formula, space group, system, theory, remark, result
orthorhombic Pb4GeSn3, Cmm2, -, SevenNet-0 (machine-learned potential), without LO-TO splitting, top zone-centre optical mode 178 1/cm
tetragonal Ti2MoCu, P4/mmm, keeping the Ti2MoAl lattice, r2SCAN, -, basal-plane ρ_e-ph at 300 K 39.75 μΩ cm; phonon-induced electrical resistivity in the c direction at 300 K 33.92 μΩ cm; electron-phonon coupling constant λ 0.701; electron mean free path at 300 K 2.817 nm
tetragonal AgHf2Ti, P4/mmm, -, HISS, -, wavenumber of the lowest-lying optical phonon at the Brillouin zone centre (negative if imaginary) 93.58 1/cm
NbMoSe3Te, P3m1, -, HISS+SOC, -, calculated electronic band gap 0.00 eV
cubic magnesium indium selenide (MgIn2Se4), Fd-3m, -, HSE06, -, E_f -0.85 eV atom⁻¹
tetragonal KCaSb, P4/nmm, -, r2SCAN, -, calculated electronic band gap 1.93 eV
tetragonal Ag4CuAu3Bi4, I-42m, keeping the Ag4CuAu3Sb4 lattice, PBEsol, -, wavenumber of the lowest-lying optical phonon at the Brillouin zone centre (negative if imaginary) 14.23 1/cm
monoclinic Ti4Co7Ni, P2/m, 20 GPa, r2SCAN, -, electronic density of states near the Fermi level (within about 0.4 eV) 1.185 states/eV per atom
orthorhombic BAl4As4Sb, Imm2, -, r2SCAN, -, D_calc 4.045 g/cm³; mean nearest-neighbour distance 2.404 Å; unit-cell parameter a 3.940 Å; b-axis lattice constant 3.945 Å; c 28.54 Å; B-site bond length averaged over the 4 nearest neighbours 2.266 Å
BeZnB, F-43m, -, HSE06, -, bulk modulus B_0 133 GPa
cubic IrCuAl2, Fm-3m, -, r2SCAN, -, ρ(300 K) 11.6 μΩ cm
rhombohedral In4AlN2As3, R3m, -, PBEsol, -, E_f -0.04 eV atom⁻¹
monoclinic SrCaCd4Se6, C2, -, optB88-vdW, doubtful: it includes the strain energy of another functional's geometry, enthalpy of mixing ΔH_mix from the C2/m end members SrCa5Se6 and SrCd5Se6 13.28 meV per atom
tetragonal CdAt2, P4_2/nmc, -, HSE06+D3, -, D_calc 6.507 g/cm³; mean nearest-neighbour distance 2.895 Å; unit-cell parameter a 4.505 Å; c 13.39 Å; Cd-site bond length averaged over the 4 nearest neighbours 2.895 Å
Pd7Al, Fm-3m, -, r2SCAN, -, ρ(300 K) 17.5 μΩ cm
trigonal NaCaLaBr6, P3, "ε_biax = -2.25% in the (11-20) plane, all other strains zero", r2SCAN, -, mean nearest-neighbour distance 3.001 Å; minimum first-shell distance around Ca 3.053 Å; d_max from Ca to its first coordination shell 3.201 Å
HgPbSe2, P-4m2, +2% biaxial strain in the (110) plane, PBEsol, -, energy relative to the unstrained structure 1.460 meV per atom; mean biaxial stress (tension positive) 0.342 GPa
tetragonal Zn2AgInTe4, I-42m, -, r2SCAN, -, D_calc 5.742 g/cm³; mean nearest-neighbour distance 2.698 Å; unit-cell parameter a 6.294 Å; c 12.61 Å; Zn-site bond length averaged over the 4 nearest neighbours 2.668 Å
In3Al2SbSe6, C2/m, -, HSE06, -, calculated electronic band gap 0.26 eV
orthorhombic H5NCl2, Imm2, 8 GPa, r2SCAN+D3(BJ), -, calculated electronic band gap 6.86 eV
rhombohedral LaCoH6, R-3m, -1.5% (0001) biaxial strain, r2SCAN, -, unit-cell parameter a 4.468 Å; c 11.47 Å; D_calc 5.122 g/cm³; mean nearest-neighbour distance 1.634 Å; minimum first-shell distance around H 1.513 Å; d_max from H to its first coordination shell 1.513 Å
trigonal Sb3AlN3P, P3m1, -, PBEsol, -, volume per atom 18.6 Å3/atom
orthorhombic Cd2HgS2Te, Imm2, +1.5% (010) biaxial strain, PBEsol, doubtful: the gap is so narrow that the bands may be crossed or inverted, calculated electronic band gap 0.05 eV
tetragonal TiSnS4, I-4, -, r2SCAN, -, volume per atom 27.0 Å3/atom